Compound  Space group  Case  Functional  Result  experiment
RbKSe5  Cm  (010) surface plane, t_film = 21.0 Å  HSE06  calculated min. direct gap 1.701 eV  -
SrHOCl  P63mc  (11-20) surface plane, t_film = 4.1 Å  r2SCAN  calculated min. direct gap 4.944 eV  -
SbTeCl  P3m1  -  HISS+SOC  calculated min. direct gap 1.444 eV  -
Al2SiSe  I-42d  -  HSE03  calculated min. direct gap 1.809 eV; hole effective mass (harmonic mean over directions) 0.551 mₑ  -
beta-CsBiS2  P21/c  -  HSE06  calculated min. direct gap 2.510 eV  band gap 1.43 eV (β, CsSbS2 type)
YScCSe  P63mc  (11-20) surface plane, t_film = 7.2 Å  HSE06  calculated min. direct gap 1.872 eV  -
AuGeP2  I-42d  (110) surface plane, t_film = 7.8 Å  TASK  calculated min. direct gap 0.342 eV  -
AcHO2  P21/m  (010) surface plane, t_film = 12.2 Å  HSEsol  calculated min. direct gap 3.966 eV  -